Simulation summary

Formula; Space group; Functional; Result
monoclinic CH3O3PSn; P21/c, #14; r²SCAN+rVV10 shifted to the HSE06 gap; "long-wavelength index of refraction 1.76; optical dielectric constant 3.10; index of refraction at 589 nm 1.79; double refraction at long wavelengths 0.020; birefringence at 589 nm 0.024; Vd 32"
C6H3ClF5N; P-1; r²SCAN+rVV10 shifted to the HSE06 gap; "long-wavelength index of refraction 1.64; optical dielectric constant 2.69; index of refraction at 589 nm 1.67; double refraction at long wavelengths 0.284; birefringence at 589 nm 0.312; Vd 30"
BaSr2MgBr8; P2/m; r²SCAN+rVV10 shifted to the HSE06 gap; "long-wavelength index of refraction 1.75; optical dielectric constant 3.08; index of refraction at 589 nm 1.79; double refraction at long wavelengths 0.025; birefringence at 589 nm 0.027; Vd 35"
triclinic Cu6OF11; P1, #1; r²SCAN shifted to the HSE06 gap; "long-wavelength index of refraction 2.01; optical dielectric constant 4.03; index of refraction at 589 nm 2.43; double refraction at long wavelengths 0.065; birefringence at 589 nm 0.251; E_onset (direct absorption, α = 1/μm) 2.17 eV"
cubic RaSnO3; Pm-3m, #221; r²SCAN shifted to the HSE06 gap; "long-wavelength index of refraction 2.07; optical dielectric constant 4.27; index of refraction at 589 nm 2.20; E_onset (direct absorption, α = 1/μm) 2.24 eV; calculated E_onset − Eg 0.20 eV; E_onset (direct absorption, α = 10/μm) 5.46 eV"
monoclinic Tl2Ac2HfS6; C2/m, #12; r²SCAN+rVV10 shifted to the HSE06 gap; "long-wavelength index of refraction 2.46; optical dielectric constant 6.08; index of refraction at 589 nm 2.65; double refraction at long wavelengths 0.057; birefringence at 589 nm 0.108; E_onset (direct absorption, α = 1/μm) 2.97 eV"
monoclinic CaYV2O6; Pc, #7; r²SCAN+U shifted to the HSE06 gap; "long-wavelength index of refraction 2.46; optical dielectric constant 6.04; index of refraction at 589 nm 3.88; double refraction at long wavelengths 0.392; birefringence at 589 nm 2.546; E_onset (direct absorption, α = 1/μm) 2.02 eV"
β-AgVO3; C2/m, #12; r²SCAN shifted to the HSE06 gap; "long-wavelength index of refraction 2.31; optical dielectric constant 5.32; index of refraction at 589 nm 2.43; double refraction at long wavelengths 0.164; birefringence at 589 nm 0.206; Vd 13"